Ba2Ga3Al (Cm)
functional: r2SCAN
C_abs/V of a small sphere in water (400–700 nm): 10 μm²/μm³
C_abs/V of a small sphere in water (700–1350 nm): 3.1 μm²/μm³

Ti6PtSb2 (P-62m)
functional: r2SCAN
C_abs/V of a small sphere in water (400–700 nm): 14 μm²/μm³
C_abs/V of a small sphere in water (700–1350 nm): 4.2 μm²/μm³

YMg2Pt4Al (R-3m)
functional: r2SCAN
C_abs/V of a small sphere in water (400–700 nm): 24 μm²/μm³
C_abs/V of a small sphere in water (700–1350 nm): 3.5 μm²/μm³

Ni5B2 (C2/c)
functional: r2SCAN
C_abs/V of a small sphere in water (400–700 nm): 20 μm²/μm³
C_abs/V of a small sphere in water (700–1350 nm): 4.5 μm²/μm³

NiTi6N3 (P21/m)
functional: r2SCAN
C_abs/V of a small sphere in water (400–700 nm): 15 μm²/μm³
C_abs/V of a small sphere in water (700–1350 nm): 5.3 μm²/μm³

LiLaMg11 (C2/m)
functional: r2SCAN
C_abs/V of a small sphere in water (400–700 nm): 12 μm²/μm³
C_abs/V of a small sphere in water (700–1350 nm): 2.9 μm²/μm³

Zr6NiPb2 (P-62m)
functional: r2SCAN
C_abs/V of a small sphere in water (400–700 nm): 15 μm²/μm³
C_abs/V of a small sphere in water (700–1350 nm): 5.3 μm²/μm³

Cr3N2 (R-3c)
functional: r2SCAN
C_abs/V of a small sphere in water (400–700 nm): 15 μm²/μm³
C_abs/V of a small sphere in water (700–1350 nm): 4.5 μm²/μm³